Task: estimate the PBEsol ΔSCF on r2SCAN geometries result for zinc-site magnesium in InGaZnO$_{4}$ (P2/m) (Ga and Zn ordered in rows, charge 0, atom: Zn with 5 O at 1.97 to 2.36 Å, 3.2 Å from the defect) (remark: such values missed their lab check, which had only other elements).
Answer: ΔBE(Zn 2p) vs. defect-free bulk 0.04 eV